Computed values

Within PBEsol, AlAs2Ga3PSb [No. 6] (remark: doubtful) is found to have an electron band mass of 0.15 m_0.
CsH4O8P2Rb [No. 6] was studied in r2SCAN, where its electron band mass equals 0.50 m_0.
AlGaPSb [No. 17] was studied in PBEsol, where its electron band mass equals 0.10 m_0.
INaO3 [No. 198] was studied in r2SCAN (remark: doubtful), where its electron band mass equals 1.88 m_0.